When an S monovacancy near the interface of h-BN-capped monolayer MoS2 (1.5 Å into the monolayer MoS2 from interface 1) is calculated with HISS (remark: one site in one model; one charge is only metastable; includes a wider rearrangement of the stack; a broken-symmetry spin state; the same calculation in HSE06 missed its lab check), the -1/-2 transition energy above the valence-band top of single-layer MoS2 is 2.16 eV. We ran TASK on H_i near the a-SiO2/1L-MoS2 interface (0.4 Å into the monolayer MoS2 from interface 2, bonded to 1 O at charge +1, bonded to 1 S at charge -1) (remark: one site in one model; one charge is only metastable; the same calculation in HSE06 missed its lab check) and found that its +1/0 transition energy above the valence-band top of single-layer MoS2 is 1.85 eV and its +1/-1 transition energy above the valence-band top of single-layer MoS2 is 1.80 eV. We ran TASK on an S vacancy near the interface of amorphous HfO2 on monolayer MoS2 (1.5 Å into the monolayer MoS2 from interface 1, at a site bonded to 3 Mo) (remark: one site in one model; one charge is only metastable; a nearby site is lower; a lower state of another sort isn't counted; a broken-symmetry spin state; the same calculation in HSE06 missed its lab check) and found that its -1/-2 transition energy above the valence-band top of single-layer MoS2 is 2.01 eV. When an O vacancy with added N near the interface of amorphous Al2O3 on monolayer MoS2 (1.5 Å into the amorphous Al2O3 from interface 1) is calculated with TASK (remark: one site in one model; the glass itself may hold the carrier; includes a wider rearrangement of the stack; the defect moves or rebonds away from this site; its depth differs with its charge; the same calculation in HSE06 missed its lab check), the +2/+1 transition energy above the valence-band top of single-layer MoS2 is 0.30 eV.